Relaxed structures from a DFT study of Zn substituting for Al at the Σ5 (310)[001] symmetric tilt grain boundary in L12 Al3Sc

They can include metastable forms and reference structures, such as a clean host or a free molecule. Learned potentials proposed many of the starting structures, and made any amorphous part.

A slab (Al131Sc44Zn), relaxed in r2SCAN with the first 24 atoms held:
176
Lattice="8.1732 0 0 4.0866 12.923 0 0 0 42.1" pbc="T T F"
Al 3.065 2.261 19.645
Al 7.152 2.261 19.645
Al 3.065 8.894 19.55
Al 7.152 8.894 19.55
Sc 5.108 10.706 20.662
Sc 9.195 10.706 20.662
Al 7.152 12.741 20.888
Al 11.238 12.741 20.888
Sc 5.108 3.992 20.997
Sc 9.195 3.992 20.997
Al 3.065 6.126 21.046
Al 7.152 6.126 21.046
Al 3.065 8.679 22.084
Al 7.152 8.679 22.084
Al 3.065 2.187 22.296
Al 7.152 2.187 22.296
Al 5.108 6.667 22.637
Al 9.195 6.667 22.637
Al 1.022 0.276 22.675
Al 5.108 0.276 22.675
Al 3.065 4.716 23.289
Al 7.152 4.716 23.289
Sc 7.152 11.261 23.374
Sc 11.238 11.261 23.374
Al 5.107 6.738 6.507
Zn 9.195 6.8 6.585
Sc 3.052 8.935 6.638
Sc 7.163 8.935 6.638
Al 5.106 4.291 7.485
Al 9.192 4.341 7.482
Al 5.109 10.782 7.558
Al 9.196 10.807 7.563
Al 7.144 12.471 8.044
Al 11.246 12.471 8.044
Al 3.042 6.308 8.153
Al 7.176 6.308 8.153
Sc 1.023 1.644 8.6
Sc 5.109 1.631 8.605
Al 5.105 8.24 8.775
Al 9.19 8.242 8.781
Al 3.062 3.64 9.277
Al 7.15 3.641 9.278
Al 7.156 10.031 9.405
Al 11.235 10.031 9.405
Al 5.108 11.98 10.038
Al 9.194 11.98 10.045
Sc 5.109 5.608 10.133
Sc 9.195 5.611 10.149
Al 3.065 1.011 10.597
Al 7.152 1.011 10.597
Al 3.065 7.515 10.748
Al 7.152 7.516 10.748
Al 1.024 2.966 11.284
Al 5.11 2.966 11.284
Sc 5.108 9.417 11.463
Sc 9.195 9.421 11.469
Al 3.07 4.884 12.01
Al 7.148 4.884 12.011
Al 7.151 11.373 11.988
Al 11.239 11.373 11.987
Sc 1.022 0.38 12.592
Sc 5.109 0.38 12.594
Al 5.109 6.837 12.707
Al 9.196 6.84 12.713
Al 3.066 2.322 13.255
Al 7.151 2.322 13.255
Al 3.065 8.784 13.362
Al 7.149 8.784 13.362
Sc 5.109 4.251 13.966
Sc 9.195 4.251 13.962
Al 5.109 10.736 13.972
Al 9.196 10.738 13.974
Al 3.066 6.195 14.624
Al 7.152 6.194 14.625
Al 7.152 12.669 14.569
Al 11.239 12.669 14.569
Al 1.022 1.679 15.208
Al 5.108 1.678 15.208
Sc 5.109 8.143 15.292
Sc 9.196 8.144 15.291
Al 3.065 3.626 15.898
Al 7.152 3.626 15.898
Al 7.152 10.088 15.928
Al 11.239 10.088 15.928
Sc 5.109 12.04 16.529
Sc 9.195 12.039 16.53
Al 5.109 5.563 16.608
Al 9.195 5.563 16.608
Al 3.065 1.03 17.148
Al 7.151 1.03 17.149
Al 3.065 7.457 17.228
Al 7.152 7.457 17.228
Sc 1.022 2.963 17.764
Sc 5.109 2.964 17.764
Al 5.109 9.493 17.878
Al 9.195 9.493 17.877
Al 7.152 11.412 18.507
Al 11.239 11.412 18.507
Al 3.065 4.864 18.621
Al 7.153 4.864 18.621
Al 1.022 0.452 19.176
Al 5.109 0.452 19.176
Sc 5.108 6.908 19.227
Sc 9.195 6.909 19.227
Al 1.021 2.922 23.929
Al 5.107 2.923 23.929
Al 5.109 9.308 23.864
Al 9.196 9.307 23.864
Sc 3.065 7.353 24.644
Sc 7.151 7.353 24.644
Al 3.064 0.915 24.686
Al 7.15 0.915 24.686
Al 5.107 5.429 25.287
Al 9.194 5.429 25.287
Al 5.109 11.903 25.281
Al 9.195 11.903 25.281
Al 7.152 9.945 25.919
Al 11.238 9.945 25.919
Sc 3.063 3.515 25.958
Sc 7.15 3.515 25.958
Al 1.02 1.564 26.587
Al 5.107 1.564 26.587
Al 5.108 8.011 26.575
Al 9.195 8.011 26.575
Al 3.063 6.078 27.248
Al 7.15 6.078 27.248
Sc 7.151 12.54 27.221
Sc 11.238 12.54 27.221
Al 5.107 4.145 27.904
Al 9.193 4.145 27.904
Al 5.107 10.596 27.869
Al 9.194 10.596 27.869
Al 3.063 2.207 28.544
Al 7.15 2.207 28.544
Sc 3.064 8.653 28.533
Sc 7.151 8.653 28.533
Al 1.022 0.275 29.169
Al 5.108 0.275 29.169
Al 5.107 6.726 29.18
Al 9.194 6.726 29.18
Al 7.151 11.248 29.812
Al 11.238 11.248 29.812
Sc 3.064 4.789 29.866
Sc 7.151 4.789 29.866
Al 1.021 2.848 30.499
Al 5.108 2.848 30.499
Al 5.107 9.3 30.47
Al 9.194 9.3 30.47
Sc 3.064 0.905 31.114
Sc 7.151 0.906 31.114
Al 3.064 7.374 31.181
Al 7.151 7.374 31.181
Al 5.108 11.905 31.743
Al 9.195 11.905 31.743
Al 5.108 5.42 31.834
Al 9.194 5.42 31.834
Sc 7.152 9.972 32.369
Sc 11.238 9.972 32.369
Al 3.063 3.469 32.478
Al 7.15 3.469 32.478
Al 1.021 1.518 33.117
Al 5.108 1.518 33.117
Al 5.106 8.032 33.09
Al 9.193 8.032 33.09
Sc 3.063 6.073 33.779
Sc 7.15 6.073 33.779
Al 7.151 12.474 33.857
Al 11.238 12.474 33.857
Al 5.107 4.1 34.297
Al 9.194 4.1 34.297
Al 5.109 10.723 34.255
Al 9.196 10.723 34.255
Sc 3.064 2.186 35.085
Sc 7.15 2.186 35.085
Al 1.019 0.21 35.593
Al 5.106 0.21 35.593

A slab (Al131Sc44Zn), relaxed in r2SCAN with the first 24 atoms held:
176
Lattice="8.1732 0 0 4.0866 12.923 0 0 0 42.1" pbc="T T F"
Al 3.065 2.261 19.645
Al 7.152 2.261 19.645
Al 3.065 8.894 19.55
Al 7.152 8.894 19.55
Sc 5.108 10.706 20.662
Sc 9.195 10.706 20.662
Al 7.152 12.741 20.888
Al 11.238 12.741 20.888
Sc 5.108 3.992 20.997
Sc 9.195 3.992 20.997
Al 3.065 6.126 21.046
Al 7.152 6.126 21.046
Al 3.065 8.679 22.084
Al 7.152 8.679 22.084
Al 3.065 2.187 22.296
Al 7.152 2.187 22.296
Al 5.108 6.667 22.637
Al 9.195 6.667 22.637
Al 1.022 0.276 22.675
Al 5.108 0.276 22.675
Al 3.065 4.716 23.289
Al 7.152 4.716 23.289
Sc 7.152 11.261 23.374
Sc 11.238 11.261 23.374
Al 5.109 6.75 6.494
Al 9.195 6.75 6.494
Sc 3.065 8.953 6.645
Sc 7.151 8.953 6.645
Al 5.105 4.301 7.476
Al 9.192 4.301 7.476
Al 5.11 10.807 7.56
Al 9.197 10.808 7.559
Al 7.153 12.478 8.047
Al 11.24 12.478 8.048
Al 3.067 6.317 8.169
Al 7.153 6.317 8.169
Sc 1.025 1.639 8.607
Sc 5.111 1.639 8.607
Al 5.106 8.257 8.774
Al 9.192 8.258 8.774
Al 3.064 3.64 9.277
Al 7.15 3.64 9.277
Al 7.153 10.037 9.412
Al 11.24 10.037 9.412
Al 5.109 11.982 10.046
Al 9.196 11.981 10.046
Sc 5.109 5.612 10.134
Sc 9.196 5.612 10.134
Al 3.066 1.013 10.6
Al 7.153 1.013 10.6
Al 3.067 7.52 10.752
Al 7.153 7.52 10.752
Al 1.025 2.969 11.285
Al 5.111 2.969 11.285
Sc 5.11 9.421 11.467
Sc 9.196 9.42 11.467
Al 3.067 4.886 12.008
Al 7.153 4.886 12.008
Al 7.153 11.375 11.991
Al 11.24 11.375 11.991
Sc 1.023 0.383 12.596
Sc 5.11 0.383 12.596
Al 5.11 6.838 12.707
Al 9.197 6.838 12.707
Al 3.066 2.325 13.254
Al 7.153 2.325 13.254
Al 3.065 8.787 13.363
Al 7.152 8.787 13.364
Sc 5.11 4.253 13.965
Sc 9.196 4.253 13.965
Al 5.11 10.739 13.974
Al 9.197 10.739 13.974
Al 3.067 6.197 14.622
Al 7.153 6.197 14.622
Al 7.153 12.671 14.57
Al 11.24 12.671 14.57
Al 1.023 1.68 15.208
Al 5.109 1.68 15.208
Sc 5.11 8.145 15.29
Sc 9.196 8.146 15.291
Al 3.066 3.628 15.897
Al 7.153 3.628 15.897
Al 7.153 10.089 15.928
Al 11.239 10.089 15.928
Sc 5.109 12.041 16.53
Sc 9.196 12.041 16.53
Al 5.109 5.565 16.607
Al 9.196 5.564 16.607
Al 3.065 1.032 17.149
Al 7.152 1.032 17.149
Al 3.065 7.46 17.228
Al 7.152 7.459 17.228
Sc 1.022 2.965 17.763
Sc 5.109 2.965 17.763
Al 5.109 9.494 17.878
Al 9.196 9.494 17.877
Al 7.153 11.413 18.507
Al 11.239 11.413 18.507
Al 3.066 4.864 18.621
Al 7.153 4.864 18.62
Al 1.022 0.453 19.176
Al 5.109 0.453 19.176
Sc 5.109 6.909 19.226
Sc 9.195 6.909 19.226
Al 1.021 2.923 23.93
Al 5.107 2.923 23.93
Al 5.109 9.308 23.863
Al 9.196 9.308 23.865
Sc 3.065 7.353 24.643
Sc 7.152 7.353 24.643
Al 3.065 0.915 24.688
Al 7.15 0.916 24.688
Al 5.108 5.429 25.288
Al 9.194 5.429 25.288
Al 5.109 11.904 25.282
Al 9.196 11.905 25.282
Al 7.152 9.946 25.919
Al 11.239 9.946 25.918
Sc 3.063 3.515 25.959
Sc 7.15 3.515 25.959
Al 1.021 1.565 26.59
Al 5.107 1.565 26.591
Al 5.109 8.012 26.575
Al 9.195 8.012 26.573
Al 3.063 6.079 27.248
Al 7.151 6.079 27.248
Sc 7.151 12.541 27.224
Sc 11.239 12.541 27.224
Al 5.107 4.147 27.906
Al 9.194 4.147 27.906
Al 5.108 10.598 27.871
Al 9.194 10.599 27.869
Al 3.063 2.208 28.549
Al 7.152 2.208 28.549
Sc 3.068 8.657 28.528
Sc 7.149 8.656 28.529
Al 1.022 0.28 29.174
Al 5.109 0.277 29.174
Al 5.108 6.727 29.186
Al 9.194 6.73 29.18
Al 7.154 11.25 29.816
Al 11.237 11.25 29.816
Sc 3.063 4.792 29.87
Sc 7.154 4.792 29.87
Al 1.023 2.852 30.505
Al 5.109 2.852 30.503
Al 5.108 9.299 30.472
Al 9.195 9.311 30.458
Sc 3.066 0.908 31.122
Sc 7.151 0.908 31.122
Al 3.073 7.376 31.181
Al 7.144 7.376 31.181
Al 5.109 11.905 31.745
Al 5.109 5.425 31.836
Al 9.195 11.902 31.756
Al 9.196 5.445 31.85
Sc 7.16 9.966 32.372
Sc 11.232 9.967 32.372
Al 3.061 3.478 32.486
Al 7.155 3.478 32.486
Zn 9.195 8.022 32.944
Al 1.023 1.523 33.122
Al 5.109 1.525 33.121
Al 5.108 8.035 33.088
Sc 3.067 6.087 33.782
Sc 7.149 6.087 33.782
Al 7.157 12.467 33.863
Al 11.233 12.467 33.864
Al 5.111 10.72 34.248
Al 5.108 4.111 34.301
Al 9.195 4.113 34.298
Al 9.196 10.692 34.261
Sc 3.07 2.188 35.086
Sc 7.146 2.188 35.086
Al 1.02 0.217 35.589
Al 5.107 0.204 35.592

A slab (Al131Sc44Zn), relaxed in r2SCAN with the first 24 atoms held:
176
Lattice="8.1732 0 0 4.0866 12.923 0 0 0 42.1" pbc="T T F"
Al 3.065 2.261 19.645
Al 7.152 2.261 19.645
Al 3.065 8.894 19.55
Al 7.152 8.894 19.55
Sc 5.108 10.706 20.662
Sc 9.195 10.706 20.662
Al 7.152 12.741 20.888
Al 11.238 12.741 20.888
Sc 5.108 3.992 20.997
Sc 9.195 3.992 20.997
Al 3.065 6.126 21.046
Al 7.152 6.126 21.046
Al 3.065 8.679 22.084
Al 7.152 8.679 22.084
Al 3.065 2.187 22.296
Al 7.152 2.187 22.296
Al 5.108 6.667 22.637
Al 9.195 6.667 22.637
Al 1.022 0.276 22.675
Al 5.108 0.276 22.675
Al 3.065 4.716 23.289
Al 7.152 4.716 23.289
Sc 7.152 11.261 23.374
Sc 11.238 11.261 23.374
Al 5.108 6.75 6.496
Al 9.195 6.75 6.495
Sc 3.065 8.951 6.647
Sc 7.151 8.951 6.647
Al 5.105 4.301 7.476
Al 9.192 4.301 7.476
Al 5.11 10.808 7.559
Al 9.197 10.805 7.562
Al 7.154 12.478 8.049
Al 11.239 12.478 8.049
Al 3.066 6.316 8.17
Al 7.153 6.316 8.17
Sc 1.024 1.638 8.608
Sc 5.111 1.639 8.608
Al 5.105 8.257 8.775
Al 9.192 8.256 8.775
Al 3.063 3.64 9.278
Al 7.15 3.64 9.278
Al 7.153 10.037 9.413
Al 11.24 10.037 9.413
Al 5.109 11.981 10.047
Al 9.196 11.981 10.047
Sc 5.109 5.611 10.135
Sc 9.195 5.611 10.135
Al 3.066 1.012 10.6
Al 7.152 1.012 10.6
Al 3.067 7.519 10.752
Al 7.153 7.519 10.752
Al 1.024 2.969 11.285
Al 5.111 2.969 11.286
Sc 5.109 9.42 11.468
Sc 9.196 9.42 11.468
Al 3.066 4.885 12.009
Al 7.153 4.885 12.009
Al 7.153 11.374 11.992
Al 11.24 11.374 11.992
Sc 1.023 0.382 12.596
Sc 5.11 0.382 12.596
Al 5.11 6.838 12.707
Al 9.197 6.838 12.707
Al 3.066 2.324 13.254
Al 7.153 2.324 13.254
Al 3.065 8.787 13.364
Al 7.151 8.787 13.364
Sc 5.11 4.253 13.965
Sc 9.196 4.253 13.965
Al 5.11 10.739 13.975
Al 9.197 10.739 13.975
Al 3.067 6.196 14.622
Al 7.153 6.196 14.622
Al 7.153 12.67 14.571
Al 11.24 12.67 14.571
Al 1.023 1.68 15.209
Al 5.109 1.68 15.209
Sc 5.109 8.145 15.291
Sc 9.196 8.145 15.291
Al 3.066 3.628 15.897
Al 7.153 3.627 15.897
Al 7.153 10.089 15.929
Al 11.239 10.089 15.929
Sc 5.109 12.041 16.53
Sc 9.196 12.041 16.53
Al 5.109 5.564 16.607
Al 9.196 5.564 16.607
Al 3.065 1.031 17.149
Al 7.152 1.031 17.149
Al 3.065 7.459 17.228
Al 7.152 7.459 17.228
Sc 1.022 2.965 17.763
Sc 5.109 2.965 17.763
Al 5.109 9.494 17.878
Al 9.196 9.494 17.878
Al 7.153 11.413 18.507
Al 11.239 11.413 18.507
Al 3.066 4.864 18.621
Al 7.153 4.864 18.621
Al 1.022 0.453 19.177
Al 5.109 0.453 19.176
Sc 5.109 6.909 19.226
Sc 9.195 6.909 19.226
Al 1.021 2.922 23.93
Al 5.107 2.923 23.929
Al 5.109 9.308 23.864
Al 9.196 9.308 23.864
Sc 3.064 7.354 24.644
Sc 7.152 7.354 24.644
Al 3.063 0.915 24.686
Al 7.151 0.915 24.686
Al 5.108 5.429 25.288
Al 9.194 5.429 25.288
Al 5.109 11.902 25.281
Al 9.196 11.905 25.281
Al 7.153 9.945 25.918
Al 11.238 9.945 25.919
Sc 3.063 3.515 25.96
Sc 7.15 3.515 25.96
Al 1.021 1.563 26.587
Al 5.107 1.563 26.588
Al 5.108 8.012 26.575
Al 9.195 8.014 26.577
Al 3.064 6.079 27.249
Al 7.15 6.079 27.248
Sc 7.15 12.541 27.22
Sc 11.24 12.541 27.22
Al 5.107 4.147 27.904
Al 9.193 4.146 27.906
Al 5.108 10.598 27.868
Al 9.195 10.6 27.871
Al 3.067 2.205 28.549
Al 7.148 2.205 28.549
Sc 3.066 8.656 28.533
Sc 7.151 8.656 28.533
Al 1.022 0.277 29.175
Al 5.109 0.274 29.169
Al 5.107 6.727 29.181
Al 9.194 6.729 29.181
Al 7.147 11.25 29.811
Al 11.244 11.25 29.811
Sc 3.064 4.79 29.866
Sc 7.151 4.791 29.866
Al 1.022 2.848 30.503
Al 5.109 2.852 30.502
Al 5.108 9.299 30.472
Al 9.195 9.305 30.469
Sc 3.066 0.904 31.126
Sc 7.151 0.903 31.126
Al 3.062 7.379 31.18
Al 7.154 7.379 31.18
Al 9.195 11.906 31.703
Al 5.108 5.428 31.832
Al 9.195 5.433 31.835
Al 5.109 11.906 31.751
Sc 7.155 9.976 32.374
Sc 11.236 9.976 32.374
Al 3.063 3.478 32.479
Al 7.154 3.478 32.479
Al 1.023 1.512 33.133
Al 5.109 1.544 33.112
Al 5.107 8.044 33.091
Al 9.194 8.045 33.074
Sc 3.064 6.083 33.779
Sc 7.15 6.082 33.779
Al 7.147 12.473 33.886
Al 11.243 12.473 33.889
Zn 9.196 10.807 34.151
Al 5.108 4.115 34.295
Al 9.195 4.11 34.296
Al 5.11 10.735 34.263
Sc 3.069 2.204 35.085
Sc 7.147 2.204 35.085
Al 1.021 0.231 35.601
Al 5.107 0.249 35.565

A slab (Al131Sc44Zn), relaxed in r2SCAN with the first 24 atoms held:
176
Lattice="8.1732 0 0 4.0866 12.923 0 0 0 42.1" pbc="T T F"
Al 3.065 2.261 19.645
Al 7.152 2.261 19.645
Al 3.065 8.894 19.55
Al 7.152 8.894 19.55
Sc 5.108 10.706 20.662
Sc 9.195 10.706 20.662
Al 7.152 12.741 20.888
Al 11.238 12.741 20.888
Sc 5.108 3.992 20.997
Sc 9.195 3.992 20.997
Al 3.065 6.126 21.046
Al 7.152 6.126 21.046
Al 3.065 8.679 22.084
Al 7.152 8.679 22.084
Al 3.065 2.187 22.296
Al 7.152 2.187 22.296
Al 5.108 6.667 22.637
Al 9.195 6.667 22.637
Al 1.022 0.276 22.675
Al 5.108 0.276 22.675
Al 3.065 4.716 23.289
Al 7.152 4.716 23.289
Sc 7.152 11.261 23.374
Sc 11.238 11.261 23.374
Al 5.108 6.75 6.494
Al 9.195 6.75 6.494
Sc 3.065 8.952 6.647
Sc 7.151 8.952 6.647
Al 5.105 4.301 7.476
Al 9.191 4.301 7.476
Al 5.11 10.807 7.561
Al 9.197 10.807 7.561
Al 7.153 12.477 8.048
Al 11.24 12.477 8.048
Al 3.066 6.316 8.169
Al 7.153 6.316 8.169
Sc 1.024 1.638 8.607
Sc 5.111 1.638 8.607
Al 5.105 8.256 8.775
Al 9.192 8.257 8.775
Al 3.063 3.639 9.278
Al 7.15 3.639 9.278
Al 7.153 10.036 9.413
Al 11.24 10.036 9.412
Al 5.109 11.981 10.047
Al 9.196 11.981 10.047
Sc 5.109 5.611 10.135
Sc 9.196 5.611 10.135
Al 3.066 1.012 10.6
Al 7.152 1.012 10.6
Al 3.067 7.519 10.752
Al 7.153 7.519 10.752
Al 1.024 2.968 11.285
Al 5.111 2.968 11.285
Sc 5.11 9.42 11.468
Sc 9.196 9.42 11.468
Al 3.066 4.885 12.009
Al 7.153 4.885 12.009
Al 7.153 11.374 11.992
Al 11.24 11.374 11.992
Sc 1.023 0.382 12.596
Sc 5.11 0.382 12.596
Al 5.11 6.838 12.707
Al 9.196 6.838 12.707
Al 3.066 2.324 13.254
Al 7.153 2.324 13.254
Al 3.065 8.787 13.364
Al 7.152 8.787 13.364
Sc 5.11 4.253 13.965
Sc 9.196 4.253 13.965
Al 5.11 10.738 13.975
Al 9.197 10.738 13.975
Al 3.067 6.196 14.622
Al 7.153 6.196 14.622
Al 7.153 12.67 14.571
Al 11.24 12.67 14.571
Al 1.022 1.68 15.209
Al 5.109 1.68 15.209
Sc 5.109 8.145 15.291
Sc 9.196 8.145 15.291
Al 3.066 3.627 15.897
Al 7.153 3.627 15.897
Al 7.153 10.089 15.929
Al 11.239 10.089 15.929
Sc 5.109 12.041 16.53
Sc 9.196 12.041 16.53
Al 5.109 5.564 16.607
Al 9.196 5.564 16.607
Al 3.065 1.031 17.149
Al 7.152 1.031 17.149
Al 3.065 7.459 17.228
Al 7.152 7.459 17.228
Sc 1.022 2.965 17.763
Sc 5.109 2.965 17.763
Al 5.109 9.494 17.878
Al 9.196 9.494 17.878
Al 7.153 11.413 18.507
Al 11.239 11.413 18.507
Al 3.066 4.864 18.621
Al 7.153 4.864 18.621
Al 1.022 0.452 19.176
Al 5.109 0.453 19.176
Sc 5.109 6.909 19.226
Sc 9.195 6.909 19.226
Al 1.021 2.922 23.931
Al 5.107 2.922 23.931
Al 5.109 9.308 23.862
Al 9.196 9.309 23.863
Sc 3.065 7.355 24.642
Sc 7.152 7.355 24.642
Al 3.065 0.916 24.687
Al 7.15 0.916 24.688
Al 5.108 5.43 25.285
Al 9.195 5.43 25.285
Al 5.109 11.905 25.281
Al 9.196 11.905 25.281
Al 7.152 9.948 25.918
Al 11.239 9.948 25.918
Sc 3.063 3.516 25.962
Sc 7.151 3.516 25.962
Al 1.021 1.564 26.588
Al 5.108 1.564 26.588
Al 5.109 8.016 26.571
Al 9.195 8.015 26.572
Al 3.064 6.083 27.244
Al 7.15 6.083 27.244
Sc 7.152 12.544 27.224
Sc 11.239 12.543 27.224
Al 5.107 4.148 27.904
Al 9.194 4.152 27.902
Al 5.108 10.6 27.866
Al 9.195 10.6 27.866
Sc 3.065 8.658 28.528
Sc 7.152 8.658 28.529
Al 3.061 2.208 28.553
Al 7.154 2.208 28.553
Al 1.022 0.276 29.173
Al 5.109 0.28 29.179
Al 5.108 6.731 29.174
Al 9.195 6.73 29.173
Al 7.156 11.253 29.811
Al 11.235 11.253 29.811
Sc 3.067 4.799 29.86
Sc 7.149 4.799 29.86
Al 1.023 2.86 30.495
Al 5.109 2.851 30.5
Al 5.108 9.302 30.461
Al 9.195 9.305 30.465
Sc 3.064 0.908 31.135
Sc 7.154 0.908 31.135
Al 3.065 7.38 31.174
Al 7.151 7.38 31.174
Al 5.109 11.898 31.727
Al 5.109 5.43 31.828
Al 9.196 5.428 31.828
Al 9.196 11.905 31.758
Sc 7.153 9.971 32.362
Sc 11.239 9.971 32.362
Al 3.071 3.489 32.471
Al 7.145 3.489 32.47
Al 5.109 1.524 33.12
Al 1.022 1.604 33.068
Al 5.107 8.038 33.084
Al 9.194 8.036 33.082
Sc 3.067 6.089 33.774
Sc 7.149 6.088 33.773
Al 7.181 12.453 33.878
Al 11.208 12.453 33.877
Al 5.11 10.719 34.211
Al 5.109 4.11 34.287
Al 9.195 4.121 34.294
Al 9.197 10.704 34.255
Sc 3.071 2.198 35.067
Sc 7.145 2.199 35.067
Zn 1.02 0.265 35.367
Al 5.107 0.214 35.598

A slab (Al131Sc44Zn), relaxed in r2SCAN with the first 24 atoms held:
176
Lattice="8.1732 0 0 4.0866 12.923 0 0 0 42.1" pbc="T T F"
Al 3.065 2.261 19.645
Al 7.152 2.261 19.645
Al 3.065 8.894 19.55
Al 7.152 8.894 19.55
Sc 5.108 10.706 20.662
Sc 9.195 10.706 20.662
Al 7.152 12.741 20.888
Al 11.238 12.741 20.888
Sc 5.108 3.992 20.997
Sc 9.195 3.992 20.997
Al 3.065 6.126 21.046
Al 7.152 6.126 21.046
Al 3.065 8.679 22.084
Al 7.152 8.679 22.084
Al 3.065 2.187 22.296
Al 7.152 2.187 22.296
Al 5.108 6.667 22.637
Al 9.195 6.667 22.637
Al 1.022 0.276 22.675
Al 5.108 0.276 22.675
Al 3.065 4.716 23.289
Al 7.152 4.716 23.289
Sc 7.152 11.261 23.374
Sc 11.238 11.261 23.374
Al 5.044 6.739 6.552
Al 9.259 6.739 6.552
Sc 7.152 8.922 6.652
Sc 3.064 8.963 6.668
Al 5.099 4.286 7.486
Al 9.2 4.286 7.487
Al 5.118 10.803 7.569
Al 9.188 10.803 7.569
Al 11.239 12.472 8.042
Al 7.152 12.482 8.05
Zn 3.066 6.335 8.226
Al 7.153 6.311 8.151
Sc 1.023 1.635 8.607
Sc 5.11 1.635 8.606
Al 5.098 8.253 8.789
Al 9.199 8.253 8.789
Al 3.063 3.646 9.284
Al 7.149 3.639 9.279
Al 7.153 10.034 9.41
Al 11.239 10.046 9.417
Al 5.108 11.985 10.048
Al 9.194 11.985 10.048
Sc 5.107 5.615 10.126
Sc 9.197 5.616 10.126
Al 3.065 1.018 10.6
Al 7.152 1.016 10.601
Al 7.152 7.518 10.746
Al 3.066 7.521 10.752
Al 1.026 2.974 11.282
Al 5.109 2.974 11.282
Sc 5.111 9.423 11.469
Sc 9.193 9.423 11.469
Al 3.066 4.889 12.006
Al 7.152 4.887 12.001
Al 7.152 11.377 11.993
Al 11.239 11.377 11.993
Sc 1.023 0.386 12.596
Sc 5.109 0.386 12.596
Al 5.11 6.839 12.705
Al 9.196 6.839 12.705
Al 3.066 2.328 13.255
Al 7.152 2.327 13.254
Al 3.064 8.787 13.362
Al 7.151 8.788 13.364
Sc 5.11 4.255 13.963
Sc 9.195 4.255 13.963
Al 5.108 10.74 13.975
Al 9.197 10.74 13.975
Al 3.066 6.197 14.622
Al 7.153 6.197 14.622
Al 7.152 12.673 14.571
Al 11.239 12.672 14.571
Al 1.022 1.682 15.208
Al 5.109 1.682 15.208
Sc 5.109 8.145 15.29
Sc 9.196 8.145 15.29
Al 3.066 3.629 15.897
Al 7.152 3.629 15.897
Al 7.152 10.09 15.928
Al 11.239 10.09 15.928
Sc 5.109 12.042 16.53
Sc 9.196 12.042 16.53
Al 5.108 5.565 16.608
Al 9.196 5.565 16.608
Al 3.065 1.032 17.149
Al 7.151 1.032 17.149
Al 3.065 7.459 17.227
Al 7.152 7.459 17.228
Sc 1.022 2.966 17.764
Sc 5.109 2.966 17.764
Al 5.109 9.494 17.877
Al 9.195 9.494 17.877
Al 7.153 11.413 18.507
Al 11.239 11.413 18.507
Al 3.066 4.865 18.621
Al 7.153 4.865 18.621
Al 1.022 0.453 19.176
Al 5.109 0.453 19.176
Sc 5.109 6.909 19.227
Sc 9.195 6.909 19.227
Al 1.021 2.923 23.93
Al 5.107 2.923 23.929
Al 5.109 9.308 23.864
Al 9.196 9.308 23.864
Sc 3.065 7.354 24.644
Sc 7.151 7.354 24.644
Al 3.064 0.916 24.686
Al 7.151 0.916 24.686
Al 5.108 5.429 25.287
Al 9.194 5.429 25.287
Al 5.109 11.904 25.281
Al 9.196 11.904 25.281
Al 7.152 9.946 25.919
Al 11.239 9.946 25.919
Sc 3.063 3.516 25.959
Sc 7.15 3.516 25.958
Al 1.021 1.565 26.587
Al 5.107 1.565 26.587
Al 5.108 8.012 26.576
Al 9.195 8.012 26.576
Al 3.063 6.079 27.248
Al 7.15 6.079 27.248
Sc 7.152 12.541 27.221
Sc 11.238 12.541 27.221
Al 5.107 4.146 27.904
Al 9.193 4.146 27.904
Al 5.108 10.597 27.869
Al 9.194 10.597 27.869
Al 3.064 2.208 28.544
Al 7.15 2.208 28.544
Sc 3.065 8.655 28.533
Sc 7.151 8.655 28.533
Al 1.022 0.277 29.17
Al 5.109 0.277 29.17
Al 5.108 6.727 29.181
Al 9.194 6.727 29.181
Al 7.152 11.25 29.813
Al 11.239 11.25 29.813
Sc 3.064 4.791 29.867
Sc 7.151 4.791 29.867
Al 1.022 2.85 30.499
Al 5.109 2.85 30.499
Al 5.108 9.301 30.47
Al 9.194 9.301 30.47
Sc 3.065 0.908 31.115
Sc 7.152 0.908 31.115
Al 3.064 7.376 31.182
Al 7.151 7.376 31.182
Al 5.109 11.907 31.744
Al 9.195 11.907 31.744
Al 5.108 5.422 31.834
Al 9.195 5.422 31.834
Sc 7.152 9.974 32.37
Sc 11.239 9.974 32.37
Al 3.064 3.471 32.479
Al 7.151 3.471 32.479
Al 1.022 1.52 33.118
Al 5.108 1.52 33.118
Al 5.107 8.034 33.09
Al 9.194 8.034 33.09
Sc 3.064 6.076 33.779
Sc 7.151 6.076 33.779
Al 7.152 12.477 33.857
Al 11.238 12.477 33.857
Al 5.108 4.102 34.297
Al 9.194 4.102 34.297
Al 5.11 10.725 34.256
Al 9.197 10.725 34.256
Sc 3.064 2.188 35.085
Sc 7.151 2.188 35.085
Al 1.02 0.213 35.594
Al 5.106 0.213 35.594
